Calculated properties

According to DFT (r2SCAN), an O atom (bonded to 2 Ga and 1 Zn; 3.99 Å from the defect) at an O vacancy with one H 3.5 Å away (charge -1; as H on metal; the missing O was bonded to 2 Ga and 1 Zn; the metals nearest to the vacant site are Ga at 1.3 Å, Ga at 1.8 Å, Zn at 2.1 Å, Ga at 3.2 Å and Ga at 3.5 Å) in amorphous Ga-Zn oxide (Ga:Zn = 2:1) (remark: not checked against measurements; a learned potential made the glass; metals trap two of the electrons; without the cell's charged background, about 0.2 eV higher per unit of positive charge; with the core hole its sign may differ) has an initial-state O 1s binding-energy shift (relative to its element's mean in the defect-free film) of -0.52 eV and an initial-state O 1s binding-energy shift (relative to the same atom without the defect) of -0.26 eV.